Simulation summary

* ordered ZnSe₀.₂₅S₀.₇₅ [P4̄3m], Mn atom occupying a Zn lattice site, under the most favorable growth conditions for the defect: r2SCAN with HSE06 band edges defect formation energy at mid-gap 0.15 eV
* RbZnBe3F9 [P-6c2], interstitial Be, in the growth that favours it most: r2SCAN with HSE06 band edges (remark: further charges may be stable) defect formation energy at mid-gap 1.50 eV
* scandium selenite (Sc₂(SeO₃)₃) [P6₃/m], Hf atom occupying a Sc lattice site, under the most favorable growth conditions for the defect: r2SCAN with HSE06 band edges defect formation energy at mid-gap 0.81 eV
* Mg₂NbN₃ [C2/c], Ti atom occupying a Nb lattice site, under the most favorable growth conditions for the defect: r2SCAN with HSE06 band edges (remark: further charges may be stable) defect formation energy at mid-gap 0.62 eV